4H-SiC (P6₃mc), substitutional vanadium impurity at the Si site adjacent to a substitutional Mg impurity at the Si site, 4H polytype, charge 0, spin 1/2, on the hexagonal site of Si and the quasi-cubic site of Si, about C1 symmetry, nucleus: Si with 4 C at 1.85 to 1.89 Å, 1.85 Å from the atom with the most spin, the higher in isotropic coupling's size of 2 such; HSE; Voronoi atomic spin population ρ: 0.005 electrons; s contribution to the site's PAW-sphere spin magnetisation: -0.003 electrons; p-orbital spin population in the atom's PAW sphere: -0.002 electrons; d-projected spin magnetization within the atom's PAW sphere: 0.010 electrons
monoclinic HfO₂, Nb_Hf-Al_Hf associate, charge +1, spin 1/2, about C1 symmetry, nucleus: Hf with 7 O at 2.03 to 2.32 Å, 2.32 Å from the atom with the most spin; r2SCAN on HSE06 geometries (remark: a lower, rearranged state exists); Voronoi atomic spin population ρ: -0.010 electrons
Si-I, Mnᵢ-Ga_Si associate, charge 0, spin 2, about Cs symmetry, nucleus: Ga with 4 Si at 2.34 to 2.47 Å and 1 Mn at 2.49 Å, part of the defect, 2.49 Å from the atom with the most spin; HSE; Voronoi atomic spin population ρ: 0.041 electrons; s contribution to the site's PAW-sphere spin magnetisation: -0.005 electrons; p-orbital spin population in the atom's PAW sphere: 0.028 electrons; d-projected spin magnetization within the atom's PAW sphere: 0.007 electrons
hexagonal La2O3 (P-3m1), Hf on La's site next to a vacancy of O, charge -2, spin 3/2, on the O site with 4 La at a mean 2.39 Å, about C3v symmetry, nucleus: La with 7 O at 2.39 to 2.79 Å, 3.87 Å from the atom with the most spin, mean of 3 alike; HSE (remark: the ground state is unsure); Voronoi atomic spin population ρ: 0.033 electrons; p-orbital spin population in the atom's PAW sphere: 0.001 electrons; d-projected spin magnetization within the atom's PAW sphere: 0.013 electrons; atomic f spin population ρf (PAW sphere): 0.005 electrons